Calculated properties

HISS predicts that V_O with NH added, near the amorphous Al2O3/amorphous InGaZnO4 interface (0.7 Å into the amorphous InGaZnO4 from interface 2) (remark: one site in one model; not checked against measurements) has a dissociation energy into the defect plus a free NH radical (positive if bound), charge +1 conserved of 4.64 eV and a dissociation energy into the defect plus a free NH radical (positive if bound), charge 0 conserved of 5.75 eV.